| Formula | Symmetry | Functional | Result | experiment |
|---|---|---|---|---|
| InBi2Te3Cl3 | R-3, no. 148 | r²SCAN+rVV10 | ρ 5.93 g/cm3; energy relative to the most stable decomposition products 26 meV/atom; cohesive energy 2.90 eV/atom | - |
| SrAg2SiS4 | I222, no. 23 | r²SCAN+rVV10 | ρ 4.42 g/cm3; energy relative to the most stable decomposition products -15 meV/atom; cohesive energy 4.20 eV/atom | SrAg2SiS4 (tetragonal, I-42m): density 4.379 g/cm³ (X-ray density) |
| NiK2O2 | I4/mmm, no. 139 | DFT (r2SCAN) | ρ 2.86 g/cm3; energy relative to the most stable decomposition products -30 meV/atom; cohesive energy 3.74 eV/atom | - |
| VCrRb2Cl6 | I4/mmm, no. 139 | r²SCAN+rVV10 | ρ 3.30 g/cm3; cohesive energy 3.73 eV/atom | - |